At the DFT-r2SCAN level, H diffusion along the coincidence interface of Rh(111) with N-terminated wurtzite AlN(000-1) (matched at 4:3 surface cells, rotated by 30°, AlN strained by -0.1% and -0.1%) (remark: this method missed its lab check; an idealized interface) shows an E$_{m}$ of interstitial H along [$\bar{1}$01] of 0.32 eV and an E$_{m}$ of interstitial H along [1$\bar{2}$1] of 0.32 eV.

At the RPBE level, H diffusion along the coincidence interface of Cu(111) with C-terminated 3C-SiC(-1-1-1) (matched at 13:9 surface cells, rotated by 13.9°, SiC strained by -1.4% and -1.4%) (remark: the same calculation in r2SCAN missed its lab check; an idealized interface) shows an E$_{m}$ of interstitial H along [$\bar{1}$01] of 0.51 eV and an E$_{m}$ of interstitial H along [1$\bar{2}$1] of 0.51 eV.

At the DFT-r2SCAN level, H diffusion along the Σ13 (31-40)[0001] symmetric tilt grain boundary in hcp Ru (remark: this method missed its lab check) shows an E$_{m}$ of interstitial H along [0001] of 0.21 eV and an E$_{m}$ of interstitial H along [5$\bar{7}$20] of 0.76 eV.